Simulation summary

1. ZnBN [P-3m1]: r²SCAN net magnetic moment μ 0.00 μB/atom
2. apatite-type Sr₅P₃O₁₂Cl: r2SCAN+rVV10 minimum optical phonon frequency at q = 0 73 cm⁻¹, highest Γ-point phonon frequency including LO–TO splitting 1106 cm⁻¹
3. ZrGeSb [P4/nmm]: r²SCAN hyperbolic window width ΔE 0.00 eV, chroma C* 2, CIELAB lightness 76, color coordinate a* 0.00, CIELAB yellow-blue coordinate b* -2, minimum plasma energy over polarizations 2.38 eV
4. bismuth gallium oxide (BiGaO₃) [Pmc2₁]: r²SCAN net magnetic moment μ 0.00 μB/atom
5. NbCuBe intermetallic [Imma]: r²SCAN highest magnetic moment on any atom 0.51 μ_B, saturation magnetization 0.00 T, absolute DOS spin polarization at E_F 0.0 %, E(lowest non-FM order) − E(FM) -9 meV per magnetic atom
6. LuSeCl [Pmmn]: r2SCAN+D4 net magnetic moment μ 0.00 μB/atom
7. cesium nickel telluride (CsNi₂Te₂) [I4/mmm]: r²SCAN net magnetic moment μ 0.00 μB/atom
8. CaCuHg₂In₂ intermetallic [Pmma]: r²SCAN formation energy from the elements -0.23 eV per atom